First-principles data

[PBE0-D3(BJ)//ωB97X-D3(BJ)] product-side complex in the gas-phase protolytic ligand exchange Ta(CH3O)4(OH) + H2O → Ta(CH3O)3(OH)2 + CH3OH, singlet state (remark: not checked against measurements): ΔH(298 K) relative to separated reactants = -38.2 kJ mol⁻¹
[PW6B95-D3(BJ)//ωB97X-D3(BJ)] intermediate in the gas-phase ligand-exchange reaction MoO2I2 + TiCl4 → MoO2ClI + TiCl3I, spin multiplicity 1, containing both the breaking and the forming bonds (remark: not checked against measurements): ΔH(298 K) relative to separated reactants = 21.6 kJ mol⁻¹
[ωB97M-V//ωB97X-D3(BJ)] product adduct in the gas-phase ligand-exchange reaction of W(CH3)2F4 with Al(CH3)3 to give W(CH3)3F3 and Al(CH3)2F, singlet state (remark: not checked against measurements): ΔH(298 K) relative to separated reactants = -175.4 kJ mol⁻¹
[ωB97M-V//ωB97X-D3(BJ)] product complex of the gas-phase protolysis Rh(EtCp)(cod) + N2H4 → Rh(NH2NH)(cod) + EtCpH, singlet; EtCpH: 1-ethylcyclopentadiene, cod: 1,5-cyclooctadiene (remark: not checked against measurements): ΔH(298 K) relative to separated reactants = 99.8 kJ mol⁻¹
[ωB97M-V//ωB97X-D3(BJ)] product adduct in the gas-phase ligand-exchange reaction of SnCl2 with Ga(CH3)3 to give Sn(CH3)Cl and Ga(CH3)2Cl, singlet state (remark: not checked against measurements): ΔH(298 K) relative to separated reactants = -107.9 kJ mol⁻¹
[PBE0-D3(BJ)//ωB97X-D3(BJ)] product complex (PC) for the silylation InCl3(g) + Si2Cl6(g) → In(SiCl3)Cl2(g) + SiCl4(g), singlet state (remark: not checked against measurements): ΔH(298 K) relative to separated reactants = -48.7 kJ mol⁻¹
[ωB97M-V//ωB97X-D3(BJ)] product adduct in the gas-phase ligand-exchange reaction of SnH2(CH3)2 with AlH3 to give SnH3(CH3) and AlH2(CH3), singlet state (remark: not checked against measurements): ΔH(298 K) relative to separated reactants = -51.3 kJ mol⁻¹
[ωB97M-V//ωB97X-D3(BJ)] reactant complex of the gas-phase protolysis WH2Cp2 + HBr → WHCp2Br + H2, singlet state (remark: not checked against measurements): ΔH(298 K) relative to separated reactants = -33.6 kJ mol⁻¹
[r2SCAN-D4//ωB97X-D3(BJ)] reactant complex of the gas-phase abstraction Rh(MeCp)(chd) + OH → Rh(cyclo[CH2CHCHCHCHCH])(MeCp) + H2O, doublet; chd: 1,3-cyclohexadiene (remark: not checked against measurements): ΔH(298 K) relative to separated reactants = -139.8 kJ mol⁻¹
[ωB97M-V//ωB97X-D3(BJ)] reactant-side complex (gas-phase ligand exchange, HfF4 + SiH(CH3)3 → HfHF3 + SiF(CH3)3), singlet state (remark: not checked against measurements): ΔH(298 K) relative to separated reactants = -33.0 kJ mol⁻¹
[ωB97M-V//ωB97X-D3(BJ)] an intermediate of the gas-phase ligand exchange GaF3 + SnCl4 → GaClF2 + SnCl3F, singlet, with both the old and the new bonds (remark: not checked against measurements): ΔH(298 K) relative to separated reactants = -75.5 kJ mol⁻¹
[ωB97M-V//ωB97X-D3(BJ)] reactant adduct in the vapor-phase protolysis step WO(OH)3F + H2O → WO(OH)4 + HF, singlet state (remark: not checked against measurements): ΔH(298 K) relative to separated reactants = -49.4 kJ mol⁻¹
[ωB97M-V//ωB97X-D3(BJ)] Nb(CH3O)5···O pre-reaction complex for gas-phase abstraction leading to Nb(CH3O)4(HCHO) + OH, triplet state (remark: not checked against measurements): ΔH(298 K) relative to separated reactants = -58.8 kJ mol⁻¹
[PW6B95-D3(BJ)//ωB97X-D3(BJ)] reactant adduct in the vapor-phase protolysis step NiCl2 + CH3SH → Ni(CH3S)Cl + HCl, triplet state (remark: not checked against measurements): ΔH(298 K) relative to separated reactants = -90.9 kJ mol⁻¹
[ωB97M-V//ωB97X-D3(BJ)] the reactant complex of the gas-phase protolysis RhCl3 + PH3 → Rh(PH2)Cl2 + HCl, singlet (remark: not checked against measurements; a ground state's spin is unsure): ΔH(298 K) relative to separated reactants = -183.1 kJ mol⁻¹
[PW6B95-D3(BJ)//ωB97X-D3(BJ)] intermediate complex in the gas-phase insertion reaction of CoCl2 with SiF2 forming Co(SiClF2)Cl, quartet, with both the old and the new bonds (remark: not checked against measurements): ΔH(298 K) relative to separated reactants = -88.7 kJ mol⁻¹
[PW6B95-D3(BJ)//ωB97X-D3(BJ)] reactant complex of the gas-phase protolysis Sc(MeCp)3 + CH3OH → Sc(CH3O)(MeCp)2 + MeCpH, singlet; MeCpH: 1-methylcyclopentadiene (remark: not checked against measurements): ΔH(298 K) relative to separated reactants = -47.4 kJ mol⁻¹
[r2SCAN-D4//ωB97X-D3(BJ)] the reactant complex of the gas-phase abstraction Ti(CH3)2Cp2 + H → Ti(CH2)(CH3)Cp2 + H2, doublet (remark: not checked against measurements): ΔH(298 K) relative to separated reactants = -2.2 kJ mol⁻¹
[PW6B95-D3(BJ)//ωB97X-D3(BJ)] the reactant complex of the gas-phase ligand exchange Co(Me-amd)2 + Zn(C2H5)2 → Co(Me-amd)(C2H5) + Zn(Me-amd)(C2H5), quartet; Me-amd: N,N'-dimethylacetamidinate (remark: not checked against measurements): ΔH(298 K) relative to separated reactants = -56.5 kJ mol⁻¹
[PW6B95-D3(BJ)//ωB97X-D3(BJ)] intermediate in the gas-phase ligand-exchange reaction ReCl5 + AlI3 → ReCl4I + AlClI2, triplet spin state, new bonds formed and old bonds not yet broken (remark: not checked against measurements; strong spin-orbit coupling is left out): ΔH(298 K) relative to separated reactants = -101.3 kJ mol⁻¹
[r2SCAN-D4//ωB97X-D3(BJ)] reactant complex of the gas-phase reaction Hf(N(CH3)2)4 + C6H5OH → Hf(OC6H5)(N(CH3)2)3 + HN(CH3)2, singlet; second reactant: a molecular model of a phenolic hydroxyl; surface modeled: an oxidised carbon mask, or a resist (remark: not checked against measurements): ΔH(298 K) relative to separated reactants = -44.0 kJ mol⁻¹
[PW6B95-D3(BJ)//ωB97X-D3(BJ)] the reactant complex of the gas-phase oxidative addition Ru(CH2CHCH2)2 + Si2H6 → Ru(CH2CHCH2)2(SiH3)2, singlet (remark: not checked against measurements): ΔH(298 K) relative to separated reactants = -135.5 kJ mol⁻¹
[ωB97M-V//ωB97X-D3(BJ)] the product complex of the gas-phase protolysis WOF4 + HBr → WOBrF3 + HF, singlet (remark: not checked against measurements): ΔH(298 K) relative to separated reactants = -4.9 kJ mol⁻¹
[r2SCAN-D4//ωB97X-D3(BJ)] intermediate of the gas-phase ligand exchange MoOCl3 + Al(N(CH3)2)3 → MoO(N(CH3)2)Cl2 + Al(N(CH3)2)2Cl, doublet, old and new bonds both present (remark: not checked against measurements): ΔH(298 K) relative to separated reactants = -185.9 kJ mol⁻¹
[r2SCAN-D4//ωB97X-D3(BJ)] the reactant complex of the gas-phase abstraction Zn(CH3)2 + NH2 → Zn(CH2)(CH3) + NH3, doublet (remark: not checked against measurements): ΔH(298 K) relative to separated reactants = -65.8 kJ mol⁻¹
[PBE0-D3(BJ)//ωB97X-D3(BJ)] post-reaction complex of the gas-phase silylation Ti(CH3CH(CH3)O)4 + Si2H6 → Ti(CH3CH(CH3)O)3(SiH3) + SiH3OCH(CH3)2, singlet state (remark: not checked against measurements): ΔH(298 K) relative to separated reactants = 17.1 kJ mol⁻¹
[ωB97M-V//ωB97X-D3(BJ)] Ti(CH3)Cl3···(CH3)2NNH2 reactant complex on the gas-phase protonolysis pathway to Ti(CH3N(CH3)NH)Cl3 + CH4, singlet state (remark: not checked against measurements): ΔH(298 K) relative to separated reactants = -67.0 kJ mol⁻¹
[ωB97M-V//ωB97X-D3(BJ)] the reactant complex of the gas-phase ligand exchange SiH(N(CH3)2)3 + Zn(C2H5)2 → SiH(CH2CH3)(N(CH3)2)2 + Zn(N(CH3)2)(C2H5), singlet (remark: not checked against measurements): ΔH(298 K) relative to separated reactants = -43.4 kJ mol⁻¹
[PW6B95-D3(BJ)//ωB97X-D3(BJ)] pre-reaction complex of the gas-phase protonolysis WO2Cl2 + CH3CH(CH3)OH → WO2(CH3CH(CH3)O)Cl + HCl, singlet state (remark: not checked against measurements): ΔH(298 K) relative to separated reactants = -56.1 kJ mol⁻¹
[PBE0-D3(BJ)//ωB97X-D3(BJ)] product complex of the gas-phase abstraction Ru(cod)(CO)3 + O → Ru(cyclo[CH2CH2CHCHCH2CHCHCH])(CO)3 + OH, triplet; cod: 1,5-cyclooctadiene (remark: not checked against measurements): ΔH(298 K) relative to separated reactants = -205.9 kJ mol⁻¹
[PW6B95-D3(BJ)//ωB97X-D3(BJ)] the product complex of the gas-phase ligand exchange Al(C2H5)3 + SiCl(CH3)3 → Al(C2H5)2Cl + Si(CH2CH3)(CH3)3, singlet (remark: not checked against measurements): ΔH(298 K) relative to separated reactants = -98.2 kJ mol⁻¹
[PW6B95-D3(BJ)//ωB97X-D3(BJ)] precursor complex for the gas-phase Al(CH3)2Cl + SiHCl → Al(SiHClCH3)(CH3)Cl insertion, singlet state (remark: not checked against measurements): ΔH(298 K) relative to separated reactants = -111.4 kJ mol⁻¹